At the GGA-PBEsol level, Sn₄CaO₈ (space group R3̄m) shows a calculated band gap Eg of 0.16 eV.
According to DFT-LDA, TiIn₂MnO₆ (space group P6̄m2) (using the CoIn₂TiO₆ cell parameters) has an electronic density of states near the Fermi level (within about 0.2 eV) of 0.330 states/eV per atom, a spin polarization near the Fermi level of -19.88 % and a maximum local spin moment of 3.095 μB.